Relaxed structures from a DFT study of a Si vacancy near the interface of SiO2 on the polar faces of 4H-SiC (model 4)

They can include metastable forms and reference structures, such as a clean host or a free molecule. Learned potentials proposed many of the starting structures, and made any amorphous part.

A periodic cell (C184H16O124Si235, charge -1, net moment 1 μB), relaxed in HSE06:
559
Lattice="10.6704 11.089 0 -11.524 11.089 0 -0.2095 -0.4619 25.8273" pbc="T T T"
C -1.319 20.306 0.561
C 0.761 3.336 0.736
C -2.191 4.148 0.67
C -0.694 9.313 0.74
C -3.904 9.962 0.678
C 7.167 9.963 0.684
C -9.885 11.482 0.738
C -1.798 12.227 0.749
C 9.302 12.216 0.74
C -4.807 12.996 0.71
C 6.277 13.011 0.704
C -2.641 15.219 0.669
C 2.95 5.498 0.827
C 0.044 6.341 0.838
C -2.981 7.074 0.825
C 5.061 7.675 0.766
C -8.917 8.56 0.789
C -6.915 10.655 0.768
C 4.173 10.681 0.786
C 0.326 14.419 0.757
C -5.588 15.774 0.822
C 5.499 15.806 0.827
C 2.513 16.619 0.803
C -0.476 17.374 0.785
C -3.495 18.124 0.809
C -6.013 7.733 0.85
C 1.115 11.313 0.855
C -7.755 13.645 0.855
C 3.295 13.626 0.855
Si 3.556 8.768 1.168
Si -2.159 10.476 1.289
Si 8.902 10.46 1.275
Si -5.2 11.233 1.273
Si 5.862 11.226 1.28
Si -3.079 13.47 1.323
Si 8.019 13.476 1.313
Si 1.248 17.878 1.331
Si -1.772 18.615 1.323
Si 0.367 20.833 1.329
Si 0.34 1.615 1.365
Si 2.48 3.807 1.385
Si -0.469 4.614 1.372
Si -3.451 5.328 1.392
Si 4.65 5.971 1.357
Si 1.805 6.869 1.438
Si -1.241 7.567 1.396
Si -4.303 8.245 1.397
Si 6.72 8.241 1.374
Si -8.177 11.921 1.401
Si 2.887 11.862 1.417
Si -0.097 12.688 1.39
Si 2.042 14.899 1.383
Si -0.938 15.663 1.37
Si -3.904 16.396 1.393
Si 4.218 17.092 1.382
Si -7.252 8.963 1.539
C 0.497 10.03 1.507
Si -6.08 14.131 1.534
Si 4.995 14.131 1.528
C 0.717 9.789 3.043
C 3.745 8.966 3.196
C -2.215 10.475 3.203
C 8.902 10.462 3.196
C -5.184 11.217 3.21
C 5.914 11.213 3.207
C -3.065 13.447 3.233
C 8.032 13.44 3.225
C 1.226 17.881 3.24
C -1.775 18.62 3.229
C 0.358 20.813 3.231
C 0.353 1.598 3.252
C 2.483 3.801 3.281
C -0.502 4.557 3.263
C -3.477 5.299 3.28
C 4.643 6.004 3.262
C 1.644 6.753 3.317
C -1.329 7.524 3.278
C -4.322 8.259 3.282
C 6.746 8.26 3.257
C -8.177 11.929 3.286
C 2.909 11.935 3.291
C -0.088 12.708 3.266
C 2.054 14.903 3.278
C -0.934 15.658 3.259
C -3.911 16.386 3.279
C 4.222 17.106 3.281
C -7.292 8.983 3.37
C -6.055 14.145 3.367
C 5.039 14.147 3.362
Si 5.023 7.761 3.844
Si 2.05 8.514 3.79
Si -0.928 9.259 3.843
Si 7.184 9.982 3.845
Si 4.197 10.676 3.83
Si 9.311 12.193 3.847
Si 0.776 3.324 3.884
Si -2.2 4.061 3.883
Si 2.925 5.532 3.889
Si -0.055 6.28 3.892
Si -3.036 7.026 3.892
Si -6.013 7.74 3.925
Si -3.907 9.99 3.862
Si -6.875 10.725 3.907
Si -9.892 11.45 3.877
Si 1.192 11.457 3.852
Si -1.789 12.2 3.86
Si -4.753 12.923 3.897
Si 6.339 12.913 3.888
Si -7.772 13.658 3.924
Si 3.322 13.653 3.918
Si 0.343 14.424 3.885
Si -2.633 15.159 3.887
Si -5.613 15.891 3.916
Si 5.493 15.883 3.917
Si 2.498 16.63 3.877
Si -0.494 17.389 3.859
Si -3.489 18.124 3.869
Si 1.641 19.588 3.896
Si -1.353 20.331 3.858
C 5.048 7.761 5.748
C 2.042 8.525 5.719
C -0.918 9.253 5.741
C 7.19 9.982 5.747
C 4.208 10.708 5.742
C 1.202 11.45 5.747
C 9.316 12.192 5.748
C 0.778 3.318 5.769
C -2.201 4.054 5.773
C 2.927 5.535 5.772
C -0.072 6.279 5.776
C -3.05 7.019 5.778
C -6.027 7.753 5.798
C -3.906 9.986 5.76
C -6.879 10.723 5.788
C -9.886 11.453 5.765
C -1.785 12.197 5.757
C -4.752 12.926 5.786
C 6.344 12.923 5.777
C -7.754 13.663 5.798
C 3.34 13.664 5.79
C 0.349 14.414 5.767
C -2.628 15.148 5.773
C -5.607 15.888 5.79
C 5.493 15.886 5.793
C 2.497 16.632 5.763
C -0.495 17.377 5.752
C -3.484 18.113 5.761
C 1.638 19.591 5.776
C -1.35 20.333 5.751
Si 2.059 2.094 6.4
Si -0.924 2.822 6.401
Si 4.205 4.308 6.399
Si 1.214 5.046 6.385
Si -1.773 5.78 6.399
Si -4.755 6.52 6.416
Si 6.324 6.533 6.388
Si 3.336 7.28 6.358
Si 0.358 8.015 6.374
Si -2.624 8.752 6.383
Si 8.464 8.751 6.38
Si -5.603 9.486 6.413
Si 5.482 9.482 6.381
Si -8.595 10.229 6.396
Si 2.497 10.226 6.368
Si -0.498 10.97 6.383
Si 10.598 10.967 6.385
Si -3.477 11.7 6.412
Si 7.618 11.694 6.4
Si -6.459 12.44 6.42
Si 4.632 12.423 6.393
Si 1.629 13.18 6.388
Si -1.352 13.916 6.403
Si 6.77 14.646 6.411
Si -4.328 14.656 6.413
Si 3.777 15.392 6.392
Si 0.785 16.138 6.38
Si -2.204 16.877 6.385
Si 2.926 18.354 6.396
Si -0.072 19.1 6.389
C -0.065 -0.116 8.279
C 2.067 2.102 8.285
C -0.92 2.82 8.306
C -3.896 3.56 8.31
C 4.212 4.3 8.276
C 1.216 5.043 8.268
C -1.777 5.778 8.288
C -4.767 6.521 8.299
C 6.324 6.526 8.281
C -7.743 7.263 8.283
C 3.346 7.27 8.259
C 0.358 8.012 8.274
C -2.627 8.749 8.28
C 8.467 8.748 8.276
C -5.602 9.485 8.312
C 5.491 9.486 8.292
C -8.591 10.229 8.287
C 2.503 10.231 8.27
C -0.493 10.975 8.278
C -3.476 11.699 8.309
C 7.621 11.697 8.3
C -6.455 12.434 8.313
C 4.64 12.429 8.296
C 1.638 13.19 8.276
C -1.347 13.912 8.306
C -4.322 14.653 8.311
C 3.785 15.388 8.272
C 0.789 16.135 8.264
C -2.203 16.872 8.277
C -0.069 19.099 8.283
Si -1.351 1.095 8.935
Si 0.786 3.334 8.916
Si -2.188 4.058 8.935
Si -5.186 4.789 8.91
Si 2.929 5.532 8.869
Si -0.062 6.272 8.88
Si -3.06 7.016 8.892
Si -6.042 7.761 8.921
Si 5.047 7.765 8.903
Si -9.021 8.499 8.891
Si 2.075 8.503 8.881
Si -0.921 9.253 8.889
Si -3.893 9.979 8.937
Si 7.197 9.978 8.926
Si -6.888 10.71 8.94
Si 4.206 10.707 8.925
Si -9.874 11.47 8.89
Si 1.224 11.468 8.884
Si -1.776 12.186 8.938
Si -4.75 12.932 8.943
Si 6.344 12.927 8.933
Si -7.742 13.671 8.896
Si 3.355 13.665 8.886
Si 0.36 14.422 8.912
Si -2.614 15.151 8.932
Si -5.614 15.885 8.905
Si 2.502 16.614 8.878
Si -0.491 17.36 8.882
Si -3.493 18.106 8.881
Si -1.353 20.342 8.889
C 2.935 5.516 10.739
C 2.509 16.6 10.745
C -1.354 1.091 10.843
C 0.788 3.341 10.812
C -2.178 4.064 10.84
C -5.19 4.784 10.795
C -0.055 6.271 10.754
C -3.065 7.014 10.761
C -6.044 7.764 10.816
C 5.049 7.765 10.804
C -9.019 8.494 10.768
C 2.078 8.497 10.762
C -0.916 9.258 10.769
C -3.891 9.981 10.84
C 7.203 9.98 10.832
C -6.888 10.703 10.846
C 4.209 10.703 10.838
C -9.865 11.482 10.76
C 1.232 11.482 10.757
C -1.78 12.181 10.846
C -4.747 12.933 10.84
C 6.35 12.931 10.835
C -7.735 13.664 10.766
C 3.362 13.662 10.76
C 0.362 14.429 10.811
C -2.605 15.154 10.838
C -5.618 15.876 10.791
C -0.483 17.357 10.754
C -3.494 18.102 10.752
C -1.345 20.346 10.768
Si 1.665 6.751 11.342
Si -1.339 7.514 11.319
Si -10.291 9.754 11.348
Si 0.808 9.756 11.348
Si 1.236 17.836 11.345
Si -1.769 18.601 11.315
Si 0.363 1.607 11.404
Si 2.522 3.79 11.406
Si -3.487 5.288 11.414
Si -6.475 6.025 11.39
Si 4.62 6.029 11.386
Si -4.324 8.252 11.429
Si 6.768 8.252 11.419
Si -8.159 11.969 11.429
Si 2.937 11.968 11.426
Si -0.062 12.695 11.405
Si -6.058 14.149 11.439
Si 5.039 14.146 11.438
Si 2.094 14.873 11.408
Si -3.916 16.378 11.408
Si -2.615 2.346 11.486
Si -0.472 4.585 11.49
Si -7.341 8.975 11.48
Si 3.756 8.977 11.473
Si -2.185 10.446 11.514
Si 8.909 10.446 11.51
Si -5.175 11.208 11.479
Si 5.921 11.208 11.472
Si -3.043 13.436 11.487
Si -0.9 15.672 11.49
C -1.343 7.511 13.135
C -1.773 18.598 13.131
C 1.704 6.695 13.184
C -10.247 9.803 13.188
C 0.851 9.806 13.19
C 1.275 17.781 13.185
C 0.352 1.612 13.26
C 2.643 3.663 13.308
C -3.523 5.275 13.298
C -6.493 6.028 13.26
C 4.601 6.031 13.259
C -4.315 8.244 13.319
C 6.778 8.244 13.31
C -8.116 12.126 13.346
C 2.979 12.126 13.347
C -0.076 12.7 13.263
C 2.214 14.748 13.311
C -3.953 16.364 13.29
C -2.627 2.361 13.409
C -5.175 11.209 13.379
C 5.924 11.211 13.373
C -3.059 13.449 13.409
C -6.217 14.1 13.357
C 4.881 14.099 13.355
C -0.438 4.612 13.492
C -7.364 8.974 13.454
C 3.734 8.978 13.452
C -2.174 10.411 13.539
C 8.923 10.412 13.537
C -0.868 15.698 13.496
Si -2.99 7.015 13.818
Si -9.85 11.51 13.85
C -7.744 13.665 13.77
C 3.353 13.663 13.77
Si -3.423 18.104 13.806
Si 0.867 3.284 13.948
Si -5.279 4.773 13.884
Si 2.935 5.458 13.869
Si 0.008 6.482 13.919
Si -6.007 7.706 13.92
Si 5.088 7.708 13.919
Si 1.904 8.426 13.912
Si -0.741 9.104 13.926
Si 1.244 11.512 13.86
Si -5.708 15.865 13.881
Si 2.51 16.545 13.863
Si -0.422 17.569 13.918
Si 1.475 19.513 13.912
Si -1.171 20.193 13.922
Si -1.312 1.106 13.993
Si -2.221 4.118 14.018
Si -6.907 10.753 13.97
Si 4.192 10.757 13.967
Si -1.743 12.195 13.991
Si -4.792 12.95 14.001
Si 6.309 12.951 13.996
Si 0.437 14.369 13.959
Si -2.655 15.206 14.012
Si -3.959 9.937 14.059
Si 7.138 9.937 14.051
H -7.764 13.68 14.861
H 3.336 13.678 14.862
C 0.388 8.013 15.133
C -0.043 19.102 15.129
O -2.64 6.981 15.428
O -3.087 18.072 15.417
O -5.437 4.896 15.513
O 2.803 5.427 15.504
O -5.723 7.498 15.533
O 5.362 7.5 15.535
O -10.016 11.528 15.496
O 1.066 11.531 15.508
O -5.871 15.988 15.509
O 2.392 16.516 15.495
O -1.027 1.205 15.625
O 0.894 3.014 15.589
O -2.456 4.366 15.647
O -6.848 10.655 15.614
O 4.257 10.673 15.612
O -1.473 12.292 15.622
O -4.597 12.999 15.631
O 6.509 13.014 15.624
O 0.453 14.096 15.603
O -2.908 15.449 15.637
O -4.335 9.861 15.686
O 6.763 9.857 15.678
Si 0.486 1.532 16.153
H 0.392 8.068 16.214
Si 0.034 12.615 16.168
H -0.042 19.161 16.21
Si -2.62 5.757 16.493
Si -5.481 6.203 16.489
Si 5.604 6.202 16.489
Si -3.066 16.844 16.476
Si -5.649 10.201 16.614
Si 5.458 10.216 16.609
Si 2.892 5.479 17.114
Si 2.482 16.576 17.102
Si -4.801 12.928 17.228
Si 6.326 12.939 17.222
O -4.046 6.026 17.276
O -4.483 17.114 17.273
O -1.315 5.767 17.44
O -1.742 16.854 17.391
O -6.788 6.268 17.451
O 4.299 6.255 17.454
O 1.025 17.169 17.522
O 1.439 6.07 17.551
O -5.284 11.44 17.573
O 5.854 11.448 17.563
O 5.125 13.949 17.574
O -5.99 13.959 17.561
O 0.615 1.448 17.737
O -6.208 9.177 17.762
O 4.885 9.213 17.768
O 0.109 12.514 17.758
O 3.204 4.096 17.899
O 2.8 15.196 17.882
O -3.516 13.103 18.212
O 7.628 13.121 18.182
Si -0.441 17.299 18.222
Si -0.015 6.216 18.276
O -0.312 7.776 18.613
Si -7.04 14.513 18.646
Si 4.072 14.525 18.645
O -0.741 18.857 18.564
O -0.978 21.474 19.121
Si 0.298 0.873 19.205
O -0.587 10.37 19.197
Si -0.193 11.955 19.239
Si -6.436 9.554 19.337
Si 4.59 9.642 19.319
O -7.463 10.79 19.544
O 3.505 10.835 19.459
O -7.723 13.335 19.465
O 3.344 13.385 19.475
O -0.383 16.33 19.537
O 0.056 5.28 19.615
Si -0.41 20.043 19.61
Si -2.542 1.978 19.74
Si 0.005 8.947 19.683
O -6.126 15.398 19.67
O 5.004 15.401 19.663
O -0.919 1.791 19.774
O -9.479 8.993 19.76
O 1.603 9.026 19.823
O -1.433 12.833 19.823
Si -3.051 13.04 19.779
O -4.999 9.802 19.992
O 5.946 10.044 20.043
O -9.868 11.996 20.09
O 1.168 12.061 20.11
O -7.044 8.311 20.19
O 4.051 8.374 20.177
Si -8.251 12.031 20.203
Si 2.788 12.079 20.191
O 1.823 17.53 20.237
O 2.27 6.488 20.255
O -3.132 3.378 20.352
O -3.611 14.455 20.381
Si -8.549 7.99 20.625
Si 2.567 8.033 20.657
O -3.645 11.837 20.707
O 7.606 11.845 20.673
Si 1.112 5.485 20.811
Si 6.061 14.979 20.834
Si 0.637 16.537 20.758
O 8.263 9.244 20.865
Si -5.08 14.995 20.855
O -0.477 8.462 21.149
Si -4.015 10.322 21.136
Si 7.12 10.357 21.061
O -0.931 19.597 21.076
O -2.716 9.39 21.204
O 1.841 4.174 21.425
O 1.323 15.229 21.419
O -5.716 13.723 21.611
O 5.438 13.679 21.561
O -2.929 17.85 21.739
O -4.499 5.143 21.846
O -2.508 6.79 21.762
O -7.841 12.171 21.772
O 3.241 12.21 21.75
O -4.965 16.263 21.848
Si -2.358 19.362 21.779
Si -1.854 8.258 21.953
O -0.065 17.28 22.01
O 0.472 6.201 22.116
O -8.936 8.17 22.202
O 2.241 8.203 22.246
Si -6.923 13.245 22.545
Si 4.186 13.292 22.487
O -4.653 10.076 22.61
O 6.705 10.125 22.607
Si -3.596 6.118 22.76
O 3.429 14.683 22.828
Si -4.037 17.227 22.751
Si 2.47 4.361 22.929
Si 2.017 15.422 22.891
O -7.737 14.56 22.997
Si 0.928 18.101 23.02
Si 1.514 7.018 23.096
O 2.718 5.927 23.322
O 2.098 16.993 23.339
O -4.467 7.388 23.372
O 6.64 7.429 23.351
O -2.322 19.695 23.377
O -1.762 8.389 23.583
Si 6.307 9.016 23.729
Si -4.889 8.941 23.751
O -2.871 5.186 23.909
O 4.724 9.255 23.903
O -6.267 12.624 23.894
O 4.78 12.698 23.876
O -3.316 16.28 23.897
O -6.49 8.996 23.989
O 0.999 1.448 24.145
O -0.973 3.272 24.117
O 1.466 3.944 24.093
O 0.065 9.974 24.074
O -11.115 10.08 24.098
O -3.826 13.638 24.083
O 7.233 13.659 24.088
O -1.363 14.451 24.129
O 1.173 14.813 24.093
O -8.558 10.745 24.178
O 2.529 10.853 24.233
O -0.114 18.572 24.162
O 0.55 7.448 24.313
O 0.394 12.417 24.27
Si -1.159 19.791 24.516
Si -2.438 3.751 24.609
Si -2.862 14.853 24.604
Si 0.475 2.865 24.72
Si -0.545 8.619 24.66
Si -10.053 11.107 24.714
Si 0.037 13.907 24.747
Si 1.017 11.026 24.801
Si -7.648 9.618 24.914
Si 3.546 9.755 24.895
Si -5.217 13.36 24.886
Si 5.843 13.387 24.886
O -4.083 9.461 25.059
O 7.095 9.457 25.074
O -8.666 8.333 25.243
O -5.751 14.909 25.245
O 5.31 14.94 25.253
O 2.71 8.448 25.359
H 4.882 7.13 25.501
H -1.994 11.779 25.478
H 9.1 11.765 25.469
H 2.331 16.162 25.54
H -0.687 16.896 25.518
H -3.739 17.647 25.546
H 2.716 5.102 25.567
H -0.158 5.874 25.573
H -3.217 6.603 25.561
H -6.291 7.281 25.587
H -7.899 13.2 25.59
H 3.16 13.176 25.591
